Calculated properties

With PBEsol, we obtain for Hf0.5Zr0.5O2:(La,W) in the polar Pca2₁ phase, on 6.25% and 3.12% of cation sites respectively (zero stress, single Zr15Hf14La2WO64 SQS cell, homogeneous polarization switching with polar and spacer layers interchanged) (remark: the same calculation in r2SCAN+rVV10 missed its lab check; real films switch at far lower fields) an Ec,int from the path's maximum slope, forward direction of 8.5 MV/cm and a backward intrinsic coercive field (maximum-slope estimate from the switching path) of 9.0 MV/cm. Calculations on ZrO2:(Zn,Mo) in the polar Pca2₁ phase, on 3.12% and 3.12% of cation sites respectively (no applied stress, one quasirandom Zr30ZnMoO64 supercell, single-domain homogeneous reversal by way of the T phase (P4_2/nmc)) with r2SCAN (remark: the same calculation in r2SCAN+rVV10 missed its lab check; real films switch at far lower fields) yield an Ec,int from the path's maximum slope, forward direction of 5.8 MV/cm and a backward intrinsic coercive field (maximum-slope estimate from the switching path) of 6.2 MV/cm. With LDA, we obtain for Hf0.5Zr0.5O2:(La,Ta) in the polar Pca2₁ phase, on 6.25% and 6.25% of cation sites respectively ((001) film with εxx = εyy = -2% in the film plane, one Hf14Zr14La2Ta2O64 SQS supercell, homogeneous reversal via space group Pbcm, O atoms traversing the cation planes) (remark: the same calculation in r2SCAN+rVV10 missed its lab check; real films switch at far lower fields) an Ec,int from the path's maximum slope, forward direction of 17.6 MV/cm and a backward intrinsic coercive field (maximum-slope estimate from the switching path) of 16.7 MV/cm. With r2SCAN, we obtain for magnesium-doped HfO2 in the polar Pca2_1 phase, Mg on 6.25% of cation sites with compensating V_O on 3.12% of O sites ((111) film, 0% biaxial strain, Hf30Mg2O62 SQS cell, homogeneous polarization switching via the tetragonal phase) (remark: the same calculation in r2SCAN+rVV10 missed its lab check; the tetragonal structure is distorted; real films switch at far lower fields) an Ec,int from the path's maximum slope, forward direction of 14.5 MV/cm and a backward intrinsic coercive field (maximum-slope estimate from the switching path) of 12.5 MV/cm. Calculations on wurtzite GaN doped with 16.7% Cr on the cation sites (zero stress, one Ga40Cr8N48 SQS supercell, coherent switching path through the planar layered-hexagonal structure) with r2SCAN (remark: the same calculation in r2SCAN+rVV10 missed its lab check; real films switch at far lower fields) yield an Ec,int from the path's maximum slope, forward direction of 33.6 MV/cm and a backward intrinsic coercive field (maximum-slope estimate from the switching path) of 33.2 MV/cm. With r2SCAN+rVV10, we obtain for holmium-doped Hf0.5Zr0.5O2 in the polar Pca2_1 phase, Ho on 12.5% of cation sites with compensating V_O on 3.12% of O sites (0 GPa, one Hf14Zr14Ho4O62 quasirandom supercell, spatially uniform +P to −P switching, cross-plane oxygen motion through Pbcm) (remark: this method missed its lab check; real films switch at far lower fields) an Ec,int from the path's maximum slope, forward direction of 21.2 MV/cm and a backward intrinsic coercive field (maximum-slope estimate from the switching path) of 29.4 MV/cm. With LDA, we obtain for sodium-doped HfO2 in the polar Pca2_1 phase, Na on 6.25% of cation sites with compensating V_O on 4.69% of O sites (no applied stress, one quasirandom Hf30Na2O61 supercell, single-domain homogeneous reversal by way of the T phase (P4_2/nmc)) (remark: the same calculation in r2SCAN+rVV10 missed its lab check; the tetragonal structure is distorted; real films switch at far lower fields) an Ec,int from the path's maximum slope, forward direction of 8.7 MV/cm and a backward intrinsic coercive field (maximum-slope estimate from the switching path) of 13.9 MV/cm. Calculations on wurtzite AlN with Ca on 16.7% of the cation sites and Ge on 16.7% of the cation sites (stress-free, one quasi-random Al32Ca8Ge8N48 cell, uniform polarization reversal through the layered hexagonal structure) with PBEsol (remark: the same calculation in r2SCAN+rVV10 missed its lab check; real films switch at far lower fields) yield an Ec,int from the path's maximum slope, forward direction of 30.8 MV/cm and a backward intrinsic coercive field (maximum-slope estimate from the switching path) of 29.9 MV/cm.